Computed values

formula; space group; case; method; remark; result; lab value
CsYS2; R-3m; -; r²SCAN; without LO-TO splitting; maximum zone-center phonon frequency (no LO-TO splitting) 273 cm^-1; -
ScAu₅; F4̄3m; -; vdW-DF3-opt2; -; atomic volume 18.8 Å3/atom; -
Ca₂BiSb₂; Immm; biaxially strained by +1.2% in the (100) plane; PBEsol; -; "DOS near EF (about ±0.2 eV) 0.423 states/eV per atom; E_strain 1.674 meV/atom; mean in-plane stress (negative in compression) 0.684 GPa"; -
NbNi₄Ga; C2/m; -; LDA; -; DOS near EF (about ±0.2 eV) 0.679 states/eV per atom; -
VNi₅; F4̄3m; -; PBEsol+DMFT; -; "largest local d moment surviving at long times in the paramagnet 0.251 μ_B; largest equal-time local magnetic moment of any d shell 2.015 μ_B; ratio of the quasiparticle effective mass to the band mass 1.641"; -
ordered Mg₀.₅Hg₀.₅S; P4̄m2; uniaxially strained by -1% along [100]; WC; -; "E_strain 0.381 meV/atom; axial stress under uniaxial loading (tensile positive) -0.472 GPa"; -
BaMg₂PtSi; I4mm; -; r²SCAN; -; calculated bandgap energy 0.00 eV; -
Ge3C; P3m1; -1.6% biaxial strain in the (10-10) plane; r²SCAN; -; atomic volume 16.7 Å3/atom; -
AgCu2SbTe4; I-42m; +0.75% biaxial strain in the (110) plane; MACE-MPA-0 (machine-learned potential); without LO-TO splitting; maximum zone-center phonon frequency (no LO-TO splitting) 153 cm^-1; -
Cs₄Cu₃AgPo₄; I4̄2m; -; r²SCAN; -; frequency of the highest optical mode at Γ in the computed cell 101.7 cm^-1; -
La₃AuZn₂; P4/mmm; -; r²SCAN; -; ρλ along the c-axis 22.42 10⁻¹⁶ Ω m²; -
WO3; Pbcn; at 12 GPa; HSE06; -; calculated bandgap energy 2.99 eV; WO3 (P21/c) at ambient pressure: band gap = 2.7 eV (indirect)
MgAl2Se4; I-42m; -; LDA; doubtful: it includes the strain energy of another functional's geometry; heat of formation -0.95 eV per atom; -
PtIn₂; Fm3̄m; biaxially strained by -2.4% in the (111) plane; r2SCAN-L; -; calculated bandgap energy 0.00 eV; -
Mg₂YAu₂; I4/mmm; -; PBEsol; -; atomic volume 20.9 Å3/atom; -
Al₂BiPTe₄; P2/m; -; PBEsol; -; atomic volume 26.0 Å3/atom; -